Ga2Al4PAs5 [P3m1], neutral As monovacancy (V(As)) (site 2 of 5), relative to the pure elements, supercell of 36 atoms by PET-OMat-S (machine-learned potential) -> formation enthalpy 3.02 eV